Simulation summary

We ran r²SCAN+rVV10 on LiInAs (P-3m1) (cell parameters taken from LiInP) and found that its computed energy band gap is 0.47 eV. When CaIrSn (P4/nmm) ((001) in-plane biaxial strain of +3%) is calculated with DFT (PBEsol), the cell volume per atom is 23.4 A^3/atom. When PdNiCuIn (I-4m2) is calculated with HSE06 hybrid DFT, the cell volume per atom is 14.3 A^3/atom. When IrNi5 (Cmmm) is calculated with r2SCAN meta-GGA, the net magnetic moment μ is 0.79 μB per atom. When InGa4As2Sb3 (R3m) (+1.5% uniaxial strain parallel to [0001]) is calculated with r2SCAN meta-GGA, the cell volume per atom is 27.8 A^3/atom. We ran HSE06 hybrid DFT on Ta2CoRu5 (I4/mmm) (at p = 3 GPa) and found that its lowest zone-center optical phonon frequency (negative if imaginary) is 73.39 cm^-1. When Sr2AuCu (Amm2) is calculated with PET-MAD-S 1.6 (machine-learned potential), the lowest zone-center optical phonon frequency (negative if imaginary) is 83.25 cm^-1. We ran TASK on HfSnSSe3 (P3m1) and found that its computed energy band gap is 1.09 eV.